Simulation summary

| Formula | Case | Functional | Remark | Etch product desorption energy [eV] |
|---|---|---|---|---|
| fluorinated α-Al2O3(0001), with 10.2 F per nm² | reaction Al(hfac)* + 2 F* → Al vacancy + AlF2(hfac)(g) at a top Al atom (originally bonded to 3 F and 3 O), in a rebuilt form of the surface, 1.37 nm² cell | rev-vdW-DF2//r2SCAN+rVV10 | not checked against measurements; the starting site has a lower form; the surface has many rebuilt forms, and lower ones may exist | 4.12 |
| NiCl2(10-14) with one added NiCl2 unit | reaction Ni(CO)* + 2 Cl* → NiCl2(CO)(g) at the added Ni atom (originally bonded to 4 Cl), 1.44 nm² cell | rev-vdW-DF2//r2SCAN+rVV10 | not checked against measurements; another spin state is close in energy; its electronic state is in doubt | 1.42 |
| fluorinated bixbyite In2O3(111) with 3.4 F/nm² | reaction InBr2* + F* → In vacancy + InFBr2(g) at a top In atom (originally bonded to 3 O and 3 F), 1.78 nm² cell | HSE06-D3(BJ)//r2SCAN+rVV10 | not checked against measurements; a state may be metastable | 5.79 |
| (0001)-oriented LaF3 surface | reaction La(CH3)* + 2 F* → La vacancy + LaF2(CH3)(g) at a top La atom (originally bonded to 9 F), 1.33 nm² cell | rev-vdW-DF2//r2SCAN+rVV10 | not checked against measurements | 5.18 |